surface reaction CHCHCCH* + O* ⟶ CHCCHC* + OH* on the Ru(10-15) slab; harmonic transition-state theory on RPBE//rev-vdW-DF2; log10 of the forward rate constant in s⁻¹ (200 °C, per site at unit coverages): 0.0; log10 of the forward rate constant in s⁻¹ (300 °C, per site at unit coverages): 2.3; log10 of the forward rate constant in s⁻¹ (400 °C, per site at unit coverages): 3.9; log10 of the backward rate constant in s⁻¹ (300 °C, per site at unit coverages): 3.2
surface reaction Mo(CH2CHCH2)2* + O* ⟶ Mo(CH2CHCH2)* + CH2CH(CH2)O* on the Mo(110) slab; harmonic transition-state theory on r2SCAN+rVV10//rev-vdW-DF2 (remark: the same calculation in rev-vdW-DF2 missed its lab check on barriers; only an estimate, as no saddle converged); log10 of the forward rate constant in s⁻¹ (200 °C, per site at unit coverages): -18.7; log10 of the forward rate constant in s⁻¹ (300 °C, per site at unit coverages): -13.2; log10 of the forward rate constant in s⁻¹ (400 °C, per site at unit coverages): -9.3; log10 of the backward rate constant in s⁻¹ (300 °C, per site at unit coverages): 8.1